Calculated properties

Compound, Symmetry, System, expt., Theory, Remark, Result
TaCoNi2, I4/mmm, -, -, r²SCAN, -, maximum local magnetic moment 1.28 μ_B; magnetization 0.00 T; magnitude of the spin polarization at the Fermi level 0.00 %; min(E_non-FM) − EFM -35 meV per magnetic atom
SrCa2BiN, P4/mmm, -, -, GGA-PBEsol, -, calculated min. direct gap 0.11 eV
CdZrO3, R-3, "(0001) surface, on: cation", -, r²SCAN, -, H2O adsorption energy (ΔE_ads) at a cationic metal or metalloid center -0.83 eV; NH3 adsorption energy (ΔE_ads) at a cationic metal or metalloid center -0.98 eV; H2O adsorption energy minus NH3 adsorption energy on a metal/metalloid cation 0.15 eV
Ni3In, P6_3/mmc, -, -, r²SCAN, -, rigidity modulus 65 GPa; modulus of elasticity 173 GPa
B2TeO6, P-1, -, -, r²SCAN+rVV10, -, K0 53 GPa
ZrSnTe, P4/nmm, -, "density = 7.826 g/cm³ (tetragonal, calculated from X-ray cell)", r²SCAN, -, mass density 7.60 g/cc; E_compound − E_competing phases -31 meV atom⁻¹; E_coh per atom 4.50 eV atom⁻¹; DOS(EF) 0.22 per eV per atom
HgMoTe2, P-6m2, -, -, optB86b-vdW, -, net magnetization 0.00 μB/atom
Bi8InSe12, P-3m1, -, -, r²SCAN+rVV10, -, K0 30 GPa
Sr2BeZn3P4, P-3m1, -, -, r²SCAN, -, K0 72 GPa
HgFe2O4, Fd-3m, -, -, r²SCAN+rVV10, -, volume per atom 12.0 A^3/atom
AgZnMn4Se8, F-43m, -, -, r²SCAN, -, volume per atom 21.9 A^3/atom
Pt4AlSn3Te4, P1, -, -, r²SCAN+rVV10, -, rigidity modulus 46 GPa; modulus of elasticity 121 GPa
Y2Co2O7(100) surface, Fd-3m, -, -, r²SCAN, -, specific surface energy 1.90 J m-2
CeTb3Se6, R3, -, -, r²SCAN, -, volume per atom 29.9 A^3/atom
BiSb3S6, P2_1/m, -, -, HSE, -, calculated min. direct gap 1.51 eV
Cs2CuVS4, Fddd, -, -, r²SCAN+rVV10, -, net magnetization 0.00 μB/atom
NbTe2, R3m, -, -, r²SCAN+D4, the magnetic order is undecided, net magnetization 0.30 μB/atom
CsHf25C20Sb10, C2/m, -, -, r²SCAN+rVV10, -, mass density 9.75 g/cc; E_compound − E_competing phases 4 meV atom⁻¹; E_coh per atom 7.21 eV atom⁻¹; DOS(EF) 0.16 per eV per atom
KBaScMoO6, P4/nmm, -, -, r²SCAN, -, calculated min. direct gap 2.07 eV
Gd2Mo3O12, P213, -, -, HSE, -, calculated min. direct gap 5.62 eV
Gd3Si6N11, P4bm, -, -, HSE, -, calculated min. direct gap 4.15 eV
Ca4Al2Sb2Se3, P6_3/mmc, "neutral vacant selenium site, selenium-rich environment", -, r²SCAN, -, E_f 5.16 eV
Lu2NiGe6, C2/m, -, -, r²SCAN, -, net magnetization 0.00 μB/atom
WAs2, C2/m, -, -, r²SCAN, -, average surface energy of the equilibrium crystal shape 0.82 J m-2; Wulff area ratio A_{hkl}/A_total for the dominant form 41 %; equilibrium crystal shape (ECS) flatness 1.6; particle elongation (Gibbs–Wulff construction) 1.07; equilibrium crystal shape (ECS) sphericity Ψ 0.84; E_f of a 5 nm nanoparticle 0.059 eV atom⁻¹